Relaxed structures from a DFT study of O on C's site next to S on C's site in SiC (P63mc)

They can include metastable forms and reference structures, such as a clean host or a free molecule. Learned potentials proposed many of the starting structures, and made any amorphous part.

A periodic cell (C198OSSi200), relaxed in DD-r2SCAN (15.1% exact exchange):
400
Lattice="15.3472 0 0 -7.6736 13.2911 0 0 0 20.0951" pbc="T T T"
Si 15.345 0 0
Si 13.809 2.66 -0.001
Si -3.069 5.316 -0.001
Si -0.001 5.318 0
Si -4.602 7.975 0.001
Si -1.533 7.976 0
Si 1.534 7.976 -0.001
Si -6.139 10.632 0
Si -3.068 10.634 -0.001
Si 6.138 10.633 0
C 6.139 -0.001 1.878
C 9.208 -0.001 1.878
C 12.276 0.001 1.884
C 15.346 0 1.884
C 1.531 2.659 1.88
C 4.602 2.657 1.877
C 7.675 2.657 1.877
C 10.743 2.66 1.879
C 13.809 2.659 1.884
C -3.07 5.316 1.885
C -0.001 5.317 1.885
C 3.067 5.317 1.88
C 6.139 5.317 1.878
C 9.21 5.316 1.88
C -4.604 7.975 1.886
C -1.534 7.975 1.885
C 1.534 7.975 1.884
C 4.602 7.977 1.88
C 7.676 7.976 1.881
C -6.139 10.633 1.884
C -3.069 10.633 1.884
C 0 10.634 1.882
C 3.068 10.634 1.883
C 6.138 10.634 1.884
C -4.605 13.289 1.879
Si -0.004 1.772 2.509
Si 3.063 1.769 2.497
Si 6.139 1.77 2.499
Si 9.212 1.77 2.502
Si 12.274 1.773 2.513
Si -1.536 4.431 2.512
Si 1.533 4.431 2.509
Si 4.601 4.432 2.497
Si 7.677 4.43 2.5
Si 10.743 4.43 2.512
Si -3.069 7.089 2.512
Si 0 7.09 2.512
Si 3.068 7.09 2.508
Si 6.139 7.095 2.497
Si 9.209 7.088 2.51
Si -4.604 9.747 2.512
Si -1.534 9.748 2.511
Si 1.534 9.748 2.511
Si 4.603 9.749 2.51
Si 7.673 9.748 2.51
Si -6.141 12.404 2.51
Si -3.069 12.405 2.509
Si 0 12.406 2.51
Si 3.068 12.406 2.51
Si 6.136 12.406 2.512
C -0.005 1.771 4.399
C 3.055 1.765 4.385
C 6.138 1.771 4.392
C 9.216 1.767 4.392
C 12.273 1.773 4.405
C -1.535 4.431 4.402
C 1.534 4.43 4.401
C 4.602 4.431 4.389
C 7.675 4.43 4.392
C 10.742 4.43 4.405
C -3.069 7.089 4.402
C 0 7.089 4.402
C 3.07 7.089 4.401
C 6.139 7.103 4.384
C 9.208 7.087 4.404
C -4.605 9.747 4.402
C -1.535 9.748 4.402
C 1.534 9.747 4.402
C 4.603 9.749 4.4
C 7.673 9.749 4.401
C -6.142 12.404 4.401
C -3.07 12.406 4.401
C 0 12.406 4.402
C 3.069 12.405 4.401
C 6.136 12.406 4.402
Si 12.275 0.001 5.026
Si 15.343 -0.001 5.022
Si 4.585 2.647 4.976
Si 7.689 2.648 4.992
Si 1.526 2.656 5.015
Si 10.74 2.659 5.033
Si 13.808 2.658 5.022
Si -3.07 5.317 5.024
Si -0.002 5.318 5.022
Si 3.068 5.318 5.017
Si 6.14 5.339 4.974
Si 9.209 5.314 5.027
Si -4.603 7.975 5.023
Si -1.535 7.976 5.023
Si 1.534 7.976 5.022
Si 4.603 7.98 5.017
Si 7.676 7.979 5.018
Si -6.14 10.633 5.022
Si -3.07 10.632 5.023
Si 0 10.633 5.024
Si 3.069 10.634 5.023
Si 6.138 10.635 5.023
Si -4.609 13.287 5.018
Si -1.535 13.289 5.023
Si 1.537 13.288 5.026
C 3.064 -0.001 6.905
C 6.138 0.001 6.913
C 9.21 0.001 6.909
C 12.276 0 6.909
C 15.343 -0.001 6.907
C 4.575 2.646 6.863
C 7.68 2.649 6.881
C 1.526 2.655 6.901
C 10.732 2.661 6.924
C 13.808 2.657 6.904
C -3.069 5.318 6.906
C 0 5.317 6.905
C 3.071 5.316 6.909
C 6.139 5.346 6.857
C 9.206 5.312 6.919
C -4.604 7.974 6.907
C -1.533 7.976 6.905
C 1.537 7.975 6.907
C 4.606 7.977 6.904
C 7.673 7.978 6.905
C -3.07 10.633 6.906
C 0.001 10.634 6.908
C 3.072 10.633 6.905
C 6.138 10.634 6.907
C 9.207 10.633 6.906
Si 6.122 3.555 7.265
Si 1.527 0.883 7.535
Si 4.598 0.875 7.528
Si 13.808 0.886 7.539
Si -0.01 3.545 7.532
Si 3.05 3.543 7.523
Si 12.277 3.547 7.541
Si -1.535 6.205 7.536
Si 1.532 6.205 7.536
Si 4.602 6.211 7.527
Si 7.681 6.211 7.53
Si 10.747 6.203 7.541
Si -3.068 8.859 7.536
Si 0.001 8.862 7.537
Si 3.07 8.864 7.536
Si 6.14 8.865 7.537
Si 9.212 8.862 7.536
Si -4.606 11.514 7.535
Si -1.534 11.514 7.54
Si 1.538 11.517 7.543
Si 4.604 11.52 7.54
Si 7.672 11.519 7.538
Si 7.678 0.877 7.559
Si 10.743 0.885 7.551
Si 9.196 3.543 7.576
C 7.696 0.815 9.431
C 1.525 0.881 9.428
C 4.582 0.859 9.431
C 10.752 0.881 9.439
C 13.812 0.886 9.429
C -0.016 3.549 9.42
C 3.017 3.541 9.419
S 6.151 3.529 9.378
C 12.295 3.553 9.42
C -1.527 6.208 9.423
C 1.538 6.202 9.425
C 4.597 6.226 9.43
C 7.691 6.228 9.429
C 10.753 6.208 9.426
C -3.064 8.858 9.423
C 0.004 8.858 9.425
C 3.072 8.86 9.425
C 6.143 8.864 9.428
C 9.218 8.865 9.426
C -4.608 11.506 9.426
C -1.538 11.508 9.426
C 1.551 11.491 9.428
C 4.608 11.517 9.429
C 7.674 11.517 9.428
C 9.223 3.553 9.48
Si -0.001 5.32 10.048
Si -1.529 7.976 10.049
Si 1.537 7.976 10.05
Si 4.383 2.546 10.135
Si 1.483 2.652 10.052
Si 10.778 2.659 10.079
Si 13.808 2.66 10.052
Si -3.058 5.321 10.05
Si 3.062 5.32 10.057
Si 9.231 5.325 10.077
Si 6.15 5.522 10.14
Si -4.594 7.977 10.054
Si 4.598 7.999 10.056
Si 7.691 8.001 10.057
Si -3.067 10.623 10.05
Si 0.006 10.628 10.051
Si 3.077 10.625 10.055
Si 6.139 10.636 10.053
Si 9.206 10.629 10.053
Si -4.631 13.259 10.057
Si -1.527 13.274 10.059
Si 1.56 13.251 10.08
Si 4.607 13.289 10.059
Si 7.663 13.286 10.054
Si 8.152 2.322 10.455
O 6.836 2.447 11.462
C -1.514 2.66 11.933
C 1.486 2.654 11.935
C 10.881 2.7 11.941
C -3.036 5.34 11.931
C 0.011 5.32 11.931
C 3.076 5.313 11.934
C 9.287 5.397 11.936
C -4.584 8 11.934
C -1.523 7.981 11.931
C 1.543 7.973 11.932
C 4.622 7.956 11.938
C 7.681 7.975 11.939
C -3.078 10.616 11.932
C 0.002 10.626 11.933
C 3.089 10.612 11.936
C 6.142 10.626 11.936
C 9.203 10.624 11.936
C -1.577 13.219 11.941
C -4.632 13.271 11.942
C 4.609 13.286 11.941
C 7.665 13.283 11.938
C 4.434 2.634 11.976
C 6.185 5.275 11.968
C 1.554 13.234 11.965
Si 9.299 1.848 12.41
Si 5.919 1.664 12.53
Si 2.961 1.744 12.599
Si -0.02 1.766 12.568
Si 12.319 1.773 12.574
Si -1.523 4.433 12.561
Si 1.531 4.427 12.565
Si 4.601 4.417 12.573
Si 7.849 4.403 12.609
Si 10.786 4.451 12.561
Si -3.055 7.102 12.56
Si 0.006 7.091 12.56
Si 3.076 7.087 12.563
Si 6.162 7.071 12.589
Si 9.238 7.122 12.569
Si -4.602 9.747 12.565
Si -1.531 9.747 12.56
Si 1.541 9.747 12.56
Si 4.614 9.734 12.568
Si 7.672 9.743 12.569
Si -6.159 12.387 12.569
Si -3.099 12.362 12.57
Si 0.01 12.396 12.571
Si 3.075 12.387 12.577
Si 6.133 12.397 12.567
C 6.132 1.779 14.394
C 9.21 1.78 14.387
C 10.751 4.44 14.45
C -0.005 1.768 14.458
C 3.047 1.762 14.473
C 12.288 1.767 14.459
C -1.53 4.43 14.453
C 1.537 4.427 14.454
C 4.61 4.432 14.455
C 7.686 4.463 14.491
C -3.063 7.094 14.452
C 0.004 7.09 14.451
C 3.073 7.087 14.452
C 6.143 7.092 14.465
C 9.219 7.103 14.458
C -1.533 9.749 14.452
C 1.537 9.748 14.451
C 4.607 9.743 14.456
C 7.674 9.745 14.457
C -4.603 9.751 14.455
C -6.146 12.399 14.457
C -3.079 12.402 14.456
C -0.002 12.404 14.454
C 3.079 12.401 14.461
C 6.139 12.4 14.457
Si 9.212 0.017 15.043
Si 7.69 2.666 15.019
Si 10.736 2.657 15.044
Si 6.14 0.001 15.058
Si 12.28 -0.001 15.078
Si 1.522 2.657 15.086
Si 4.598 2.659 15.064
Si 13.81 2.658 15.078
Si -3.066 5.32 15.071
Si 0.001 5.318 15.073
Si 3.071 5.316 15.073
Si 6.15 5.323 15.082
Si 9.22 5.331 15.082
Si -4.597 7.98 15.077
Si -1.531 7.977 15.072
Si 1.537 7.977 15.071
Si 4.606 7.975 15.077
Si 7.682 7.975 15.08
Si -3.069 10.631 15.076
Si 0.002 10.636 15.071
Si 3.072 10.634 15.075
Si 6.14 10.631 15.077
Si 9.207 10.629 15.077
Si -4.614 13.281 15.084
Si 7.668 13.287 15.078
C 6.137 0.005 16.944
C 9.209 0.005 16.941
C 4.603 2.655 16.947
C 7.671 2.654 16.928
C 10.741 2.659 16.941
C 12.279 0 16.961
C 15.345 -0.001 16.961
C -1.535 2.66 16.961
C 1.53 2.659 16.965
C -3.066 5.319 16.957
C 0.001 5.318 16.957
C 3.069 5.316 16.956
C 6.136 5.317 16.964
C 9.216 5.322 16.964
C -4.599 7.977 16.961
C -1.532 7.976 16.957
C 1.536 7.975 16.956
C 4.604 7.974 16.96
C 7.676 7.975 16.962
C -6.139 10.631 16.961
C -3.068 10.633 16.959
C 0.001 10.634 16.955
C 3.071 10.632 16.958
C 6.139 10.632 16.96
C -4.608 13.287 16.963
Si 1.531 0.885 17.588
Si 4.603 0.885 17.579
Si 7.676 0.89 17.568
Si 10.74 0.889 17.574
Si 13.81 0.887 17.587
Si -0.004 3.547 17.589
Si 3.069 3.544 17.581
Si 6.143 3.541 17.571
Si 9.206 3.542 17.568
Si 12.273 3.545 17.578
Si -1.533 6.204 17.584
Si 1.535 6.204 17.583
Si 4.604 6.202 17.587
Si 7.676 6.201 17.584
Si 10.748 6.204 17.588
Si -3.066 8.862 17.587
Si 0.002 8.863 17.584
Si 3.07 8.862 17.585
Si 6.14 8.86 17.586
Si 9.211 8.86 17.587
Si -4.604 11.516 17.588
Si -1.533 11.522 17.578
Si 1.536 11.525 17.576
Si 4.604 11.52 17.586
Si 7.673 11.518 17.587
C 1.533 0.886 19.476
C 4.603 0.885 19.47
C 7.673 0.886 19.464
C 10.742 0.887 19.469
C 13.812 0.887 19.477
C -0.002 3.546 19.477
C 3.069 3.544 19.471
C 6.139 3.542 19.466
C 9.206 3.544 19.465
C 12.276 3.546 19.471
C -1.534 6.204 19.476
C 1.534 6.204 19.474
C 4.602 6.203 19.475
C 7.674 6.203 19.474
C 10.746 6.205 19.477
C -3.068 8.862 19.477
C 0.001 8.862 19.474
C 3.068 8.862 19.474
C 6.139 8.861 19.476
C 9.21 8.861 19.476
C -4.604 11.517 19.476
C -1.534 11.521 19.47
C 1.535 11.521 19.469
C 4.604 11.519 19.476
C 7.674 11.519 19.477
Si 6.14 0.001 20.087
Si 9.208 0.001 20.087
Si 12.275 0.002 20.093
Si 1.532 2.659 20.091
Si 4.605 2.657 20.086
Si 7.674 2.657 20.084
Si 10.741 2.659 20.088
Si 3.068 5.317 20.091
Si 6.139 5.316 20.087
Si 9.21 5.315 20.089
Si 4.602 7.976 20.092
Si 7.675 7.975 20.092
Si 0.001 10.635 20.091
Si 3.068 10.635 20.092
Si -4.605 13.29 20.091

A periodic cell (C198OSSi200, charge +2), relaxed in r2SCAN:
400
Lattice="15.3894 0 0 -7.6947 13.3276 0 0 0 20.1543" pbc="T T T"
Si -0.001 0.005 0.004
Si 3.084 0.04 0.018
Si 12.319 0.001 -0.001
Si -1.538 2.67 0
Si 1.523 2.656 0.017
Si -1.538 8.008 -0.002
Si 1.543 7.991 -0.001
Si -6.147 10.687 0
Si -3.074 10.68 0.003
O 5.124 2.695 1.582
C 6.174 0.006 1.873
C 15.376 0.001 1.896
C 3.099 0.124 1.917
C 7.787 2.641 1.864
C 1.396 2.674 1.893
C 10.788 2.669 1.884
C 13.809 2.673 1.889
C -3.08 5.348 1.883
C 3.023 5.286 1.88
S 6.076 5.259 1.876
C 9.267 5.344 1.877
C -0.05 5.355 1.884
C -4.618 8.016 1.889
C -1.548 8.018 1.888
C 1.542 7.981 1.89
C 4.599 8.004 1.882
C 7.711 8.023 1.884
C -6.14 10.704 1.891
C -3.081 10.702 1.893
C 0.003 10.659 1.886
C 3.073 10.659 1.884
C 6.152 10.66 1.889
C 1.554 13.313 1.882
C 4.616 13.324 1.89
Si 6.296 1.739 2.482
Si 9.297 1.741 2.52
Si -0.078 1.77 2.531
Si 12.305 1.772 2.523
Si -1.565 4.448 2.523
Si 1.435 4.443 2.516
Si 10.809 4.444 2.521
Si -3.08 7.124 2.522
Si -0.018 7.122 2.522
Si 3.071 7.077 2.533
Si 9.248 7.125 2.532
Si -4.612 9.798 2.524
Si -1.546 9.792 2.522
Si 1.539 9.764 2.521
Si 4.6 9.794 2.523
Si 7.712 9.818 2.525
Si 0.018 12.426 2.52
Si 3.085 12.428 2.521
Si 6.15 12.437 2.525
Si -6.149 12.488 2.534
Si -3.086 12.486 2.534
Si 7.911 4.332 2.588
Si 6.153 7.325 2.594
Si 2.892 1.902 2.682
Si 4.117 3.98 2.654
C -0.035 1.772 4.427
C 6.124 1.788 4.36
C 9.228 1.769 4.412
C 12.296 1.772 4.418
C -1.554 4.441 4.418
C 1.512 4.43 4.416
C 4.584 4.383 4.426
C 7.708 4.431 4.424
C 10.769 4.442 4.414
C -3.084 7.111 4.416
C -0.01 7.107 4.416
C 3.073 7.089 4.42
C 6.148 7.112 4.43
C 9.23 7.108 4.42
C -4.622 9.778 4.417
C -1.546 9.778 4.416
C 1.535 9.767 4.415
C 4.609 9.766 4.416
C 7.69 9.771 4.417
C -6.172 12.435 4.426
C -3.094 12.448 4.424
C -0.006 12.438 4.411
C 3.072 12.432 4.415
C 6.145 12.432 4.419
C 3.007 1.741 4.533
Si 7.688 2.648 5.045
Si 10.768 2.662 5.046
Si -0.021 5.332 5.048
Si 6.136 5.309 5.02
Si 12.307 5.336 5.046
Si -4.616 8.003 5.045
Si -1.546 8.001 5.043
Si 1.528 7.991 5.043
Si -3.083 10.664 5.045
Si -0.005 10.658 5.041
Si 3.069 10.658 5.045
Si 6.148 10.66 5.046
Si 9.228 10.661 5.048
Si -1.551 13.319 5.031
Si 1.536 13.318 5.044
Si 4.608 13.323 5.045
Si 4.577 2.623 5.09
Si 1.484 2.659 5.091
Si 13.827 2.665 5.052
Si 3.046 5.317 5.054
Si 9.248 5.338 5.059
Si 4.594 7.998 5.059
Si 7.703 8.003 5.059
Si -4.646 13.3 5.087
Si 7.678 13.324 5.052
C 6.15 0.002 6.919
C 7.683 2.657 6.921
C 10.764 2.663 6.929
C 13.837 2.665 6.936
C -0.011 5.329 6.933
C 3.068 5.319 6.932
C 6.145 5.32 6.906
C 9.229 5.329 6.932
C 12.304 5.331 6.931
C -1.545 7.997 6.928
C 1.534 7.991 6.928
C 4.609 7.991 6.933
C 7.689 7.993 6.933
C 10.767 7.997 6.93
C -3.084 10.661 6.931
C -0.004 10.66 6.926
C 3.073 10.657 6.929
C 6.149 10.657 6.93
C 9.227 10.658 6.933
C 1.534 13.323 6.927
C 4.61 13.324 6.93
C 7.685 13.324 6.936
C 4.611 2.646 6.954
C 1.514 2.666 6.961
C -4.627 13.31 6.961
Si 1.527 0.881 7.578
Si 4.609 0.87 7.579
Si 7.69 0.88 7.561
Si 10.768 0.885 7.562
Si 13.842 0.887 7.567
Si 3.064 3.544 7.574
Si 6.148 3.545 7.564
Si 9.228 3.549 7.559
Si -0.019 3.556 7.579
Si 12.303 3.554 7.566
Si -1.547 6.221 7.564
Si 1.528 6.216 7.565
Si 4.608 6.212 7.558
Si 7.686 6.214 7.557
Si 10.77 6.222 7.565
Si -3.081 8.885 7.563
Si -0.005 8.883 7.561
Si 3.069 8.882 7.564
Si 6.149 8.884 7.565
Si 9.23 8.884 7.566
Si -4.623 11.539 7.578
Si -1.543 11.547 7.557
Si 1.535 11.546 7.561
Si 4.611 11.548 7.563
Si 7.688 11.547 7.566
C 9.229 3.551 9.45
C 4.614 6.215 9.449
C 7.688 6.216 9.448
C 1.534 0.885 9.466
C 4.615 0.881 9.465
C 7.691 0.885 9.452
C 10.77 0.887 9.453
C 13.846 0.888 9.459
C 3.073 3.55 9.461
C -0.009 3.555 9.466
C 6.153 3.552 9.452
C 12.306 3.554 9.456
C -1.543 6.22 9.456
C 1.535 6.217 9.456
C 10.769 6.22 9.455
C -3.08 8.884 9.455
C -0.002 8.883 9.454
C 3.074 8.882 9.455
C 6.152 8.883 9.454
C 9.23 8.883 9.456
C -4.62 11.543 9.466
C -1.541 11.549 9.452
C 1.537 11.548 9.453
C 4.614 11.549 9.455
C 7.691 11.548 9.458
Si 1.532 2.663 10.084
Si 4.614 2.661 10.08
Si 7.693 2.662 10.075
Si 10.77 2.664 10.075
Si 13.844 2.664 10.084
Si -0.005 5.332 10.083
Si 3.074 5.328 10.078
Si 6.152 5.329 10.075
Si 9.231 5.33 10.073
Si 12.309 5.331 10.079
Si -4.618 7.997 10.079
Si -1.541 7.996 10.079
Si 1.536 7.995 10.079
Si 4.613 7.994 10.075
Si 7.691 7.995 10.075
Si -3.079 10.659 10.081
Si -0.002 10.66 10.077
Si 3.075 10.66 10.077
Si 6.153 10.661 10.079
Si 9.23 10.659 10.083
Si -4.621 13.322 10.085
Si -1.54 13.323 10.081
Si 1.538 13.324 10.075
Si 4.614 13.326 10.079
Si 7.69 13.325 10.084
C -0.001 0 11.971
C 3.078 -0.001 11.971
C 12.312 -0.001 11.966
C -1.539 2.665 11.97
C 1.538 2.666 11.97
C 4.617 2.664 11.966
C 7.696 2.664 11.962
C 10.774 2.665 11.962
C -3.077 5.332 11.966
C 0 5.332 11.97
C 3.077 5.33 11.966
C 6.156 5.331 11.962
C 9.235 5.332 11.96
C -4.615 7.998 11.966
C -1.538 7.998 11.967
C 1.539 7.996 11.967
C 4.616 7.996 11.963
C 7.695 7.997 11.963
C -6.156 10.662 11.97
C -3.076 10.662 11.969
C 0.001 10.661 11.965
C 3.078 10.661 11.965
C 6.156 10.662 11.966
C -1.537 13.325 11.967
C 1.54 13.325 11.962
Si 0 1.777 12.599
Si 3.077 1.776 12.594
Si 6.158 1.775 12.589
Si 9.239 1.774 12.586
Si 12.313 1.776 12.594
Si -1.539 4.443 12.597
Si 1.538 4.442 12.596
Si 4.617 4.443 12.589
Si 7.697 4.443 12.585
Si 10.775 4.442 12.589
Si -3.077 7.11 12.595
Si 0 7.109 12.597
Si 3.077 7.107 12.593
Si 6.157 7.11 12.587
Si 9.236 7.11 12.589
Si -4.616 9.775 12.596
Si -1.538 9.774 12.597
Si 1.54 9.773 12.594
Si 4.617 9.774 12.592
Si 7.696 9.776 12.593
Si -6.156 12.439 12.599
Si -3.077 12.438 12.596
Si 0.003 12.437 12.593
Si 3.08 12.438 12.593
Si 6.156 12.439 12.597
C 0.006 1.78 14.497
C 3.081 1.779 14.491
C 6.163 1.777 14.485
C 9.245 1.774 14.479
C 12.319 1.777 14.49
C -1.536 4.444 14.492
C 1.54 4.443 14.492
C 4.621 4.445 14.488
C 7.701 4.445 14.482
C 10.779 4.443 14.484
C -3.075 7.111 14.491
C 0.002 7.11 14.493
C 3.081 7.107 14.492
C 6.161 7.115 14.483
C 9.239 7.112 14.486
C -4.613 9.778 14.493
C -1.536 9.776 14.493
C 1.543 9.773 14.491
C 4.621 9.777 14.488
C 7.7 9.78 14.489
C -6.152 12.443 14.495
C -3.074 12.442 14.493
C 0.007 12.439 14.489
C 3.084 12.439 14.489
C 6.161 12.441 14.493
Si 0.004 0.003 15.115
Si 3.082 0.002 15.111
Si 6.163 -0.001 15.104
Si 12.317 0.001 15.111
Si -1.534 2.668 15.113
Si 1.544 2.668 15.115
Si 4.621 2.665 15.095
Si 7.711 2.662 15.085
Si 10.782 2.665 15.103
Si -3.073 5.334 15.108
Si 0.001 5.334 15.112
Si 3.078 5.328 15.105
Si 6.163 5.339 15.088
Si 9.244 5.334 15.094
Si -4.612 8.002 15.109
Si -1.536 8 15.113
Si 1.541 7.997 15.111
Si 4.62 8.002 15.1
Si 7.701 8.006 15.098
Si -6.15 10.668 15.114
Si -3.074 10.665 15.114
Si 0.005 10.662 15.11
Si 3.082 10.663 15.109
Si 6.16 10.666 15.11
Si 1.547 13.326 15.105
C 0.007 0.005 17.007
C 3.085 0.008 17.005
C 6.169 0 16.998
C 9.246 -0.001 16.998
C 12.32 0.002 17.003
C -1.53 2.669 17.004
C 1.55 2.67 17.015
C 4.63 2.665 16.992
C 7.724 2.661 16.972
C 10.787 2.667 16.995
C -3.071 5.336 17
C 0.003 5.334 17.004
C 3.078 5.323 17.004
C 6.167 5.344 16.988
C 9.25 5.336 16.986
C -4.611 8.005 17.003
C -1.535 8.003 17.004
C 1.544 7.995 17.004
C 4.621 8.005 16.992
C 7.705 8.013 16.991
C -6.147 10.673 17.008
C -3.074 10.67 17.007
C 0.008 10.662 17.002
C 3.085 10.663 17.002
C 6.162 10.667 17.003
Si 6.19 3.546 17.547
Si 1.544 0.892 17.637
Si 4.63 0.881 17.611
Si 7.712 0.885 17.613
Si 10.784 0.89 17.626
Si 13.857 0.893 17.634
Si 3.092 3.546 17.632
Si 0.004 3.56 17.634
Si 9.257 3.559 17.607
Si 12.322 3.56 17.626
Si -1.536 6.227 17.629
Si 1.538 6.22 17.63
Si 4.604 6.233 17.589
Si 7.727 6.241 17.582
Si 10.786 6.23 17.623
Si -3.072 8.894 17.633
Si 0.005 8.886 17.631
Si 3.079 8.889 17.626
Si 6.161 8.893 17.621
Si 9.245 8.9 17.629
Si -1.529 11.549 17.627
Si -4.609 11.564 17.64
Si 1.547 11.55 17.627
Si 4.622 11.554 17.63
Si 7.7 11.557 17.634
C 6.22 3.552 19.434
C 1.542 0.895 19.536
C 4.646 0.889 19.521
C 7.715 0.891 19.517
C 10.784 0.892 19.526
C 13.855 0.894 19.532
C 0.007 3.562 19.531
C 9.265 3.565 19.509
C 12.323 3.564 19.524
C -1.538 6.232 19.525
C 1.545 6.21 19.529
C 4.604 6.226 19.498
C 7.729 6.244 19.492
C 10.781 6.234 19.524
C -3.075 8.902 19.533
C 0.008 8.883 19.53
C 3.082 8.882 19.527
C 6.159 8.889 19.524
C 9.241 8.904 19.531
C 1.546 11.549 19.525
C -4.607 11.584 19.545
C -1.527 11.551 19.526
C 4.621 11.552 19.529
C 7.697 11.558 19.533
C 3.122 3.525 19.579
Si 6.176 5.342 19.848
Si 4.717 2.655 20.015
Si 7.756 2.663 20.111
Si 10.797 2.667 20.144
Si -3.071 5.341 20.146
Si -0.01 5.338 20.149
Si 9.26 5.335 20.131
Si 4.621 8.009 20.137
Si 7.703 8.023 20.137
Si 0.01 10.659 20.149
Si 3.083 10.662 20.148
Si -1.511 13.317 20.134
Si 1.559 13.322 20.144
Si 3.07 5.316 20.152
Si -4.611 8.012 20.152
Si 6.159 10.671 20.15
